Q: What does DFT-HSE06 give for N_i^{×} in MnFe8Pt2Pd in No. 6 (24-site supercell) (remark: not the ground state; doubtful: the result may have an error that comes from the set-up or the analysis)?
A: The maximum site-projected spin moment is 3.377 μ_B.

Task: estimate the HISS result for a (0 1 0)-oriented Cr2Ag2SbS6 surface in No. 12 (5.4 Å thin film).
Answer: maximum site-projected spin moment 2.889 μ_B